Q: What does r2SCAN+rVV10 give for TeAt3 (#12)?
A: The formation enthalpy is -0.03 eV per atom.

Q: What does r2SCAN+rVV10 give for GeClF3 (#4)?
A: The formation enthalpy is -2.19 eV per atom.

Q: What does r2SCAN+U give for Na4CuO3 (#9)?
A: The formation enthalpy is -1.30 eV per atom.

Q: What does r2SCAN give for Zr2FeIn (P4/mmm)?
A: The formation enthalpy is -0.23 eV per atom.

Task: estimate the r2SCAN result for KRhF4 (#14).
Answer: formation enthalpy -2.27 eV per atom

Task: estimate the r2SCAN+rVV10 result for C19H18O3 (#2).
Answer: formation enthalpy -0.11 eV per atom

Task: estimate the r2SCAN result for Ag2ClF2 (#70).
Answer: formation enthalpy -1.04 eV per atom

Task: estimate the r2SCAN+rVV10 result for Ho2Te5 (#63).
Answer: formation enthalpy -1.19 eV per atom

Q: What does r2SCAN+rVV10 give for Cs3Y2PuSe6 (#12)?
A: The formation enthalpy is -1.97 eV per atom.

Q: What does r2SCAN give for ScHfNb (#129)?
A: The formation enthalpy is 0.07 eV per atom.

Task: estimate the r2SCAN+rVV10 result for NdYBr3 (#12).
Answer: formation enthalpy -1.78 eV per atom

Q: What does r2SCAN give for La2InAlO6 (#14)?
A: The formation enthalpy is -3.17 eV per atom.

Q: What does r2SCAN+rVV10 give for Ca2TeBr2 (#164)?
A: The formation enthalpy is -2.14 eV per atom.

Q: What does r2SCAN give for Sc7Au3N2 (#65)?
A: The formation enthalpy is -1.21 eV per atom.

Q: What does r2SCAN give for ScZrAgIn (F-43m)?
A: The formation enthalpy is -0.29 eV per atom.

Task: estimate the r2SCAN result for Sc3Rh2Ga3Ge (#189).
Answer: formation enthalpy -0.79 eV per atom